| Compound | Symmetry | Method | Result | measured |
|---|---|---|---|---|
| Li2YPuO6 | R-3, rhombohedral | r2SCAN shifted to the HSE06 gap | n(E ⊥ c) at 589 nm 2.30; refractive index along the c axis at 589 nm 2.25 | - |
| bismuth metasilicate | Pnma, orthorhombic | r2SCAN shifted to the HSE06 gap | refractive index n_a at 589 nm 2.16; refractive index n_b at 589 nm 2.23; refractive index along the c axis at 589 nm 2.14 | - |
| Nb2RuPtSn2 | I-42d, tetragonal | r2SCAN shifted to the HSE06 gap | n(E ⊥ c) at 589 nm 6.71; refractive index along the c axis at 589 nm 6.45 | - |
| C14H26N2O8 | C2 | r2SCAN+rVV10 shifted to the HSE06 gap | refractive index n_b at 589 nm 1.52; refractive index at 589 nm for light polarized at 19° to a 1.62; index of refraction at 589 nm for light polarized 19° from the c-axis 1.70 | - |
| C14H12Cl2N2O2Os | C2/c | r2SCAN+rVV10 shifted to the HSE06 gap | index of refraction at 589 nm for light polarized 22° from the c-axis 1.69; refractive index n_b at 589 nm 2.01; refractive index at 589 nm for light polarized at 33° to a 2.12 | - |
| C20H18Br2O4 | P-1 | r2SCAN+rVV10 shifted to the HSE06 gap | RI at 589 nm (vibration direction 23° from b) 1.72; refractive index at 589 nm for light polarized at 41° to a 1.84; index of refraction at 589 nm for light polarized 38° from the c-axis 2.03 | - |
| titanium(IV) oxide | Pnma, orthorhombic | r2SCAN shifted to the HSE06 gap | refractive index n_a at 589 nm 2.00; refractive index n_b at 589 nm 1.95; refractive index along the c axis at 589 nm 1.97 | TiO2 (rutile, P42/mnm): refractive index 2.6158 (single crystal, in the basal plane, visible), refractive index 2.903 (along c, visible light) |
| Rb4ZnH6 | Cm, monoclinic | r2SCAN shifted to the HSE06 gap | index of refraction at 589 nm for light polarized 20° from the c-axis 1.67; refractive index n_b at 589 nm 1.68; refractive index at 589 nm for light polarized at 11° to a 1.70 | - |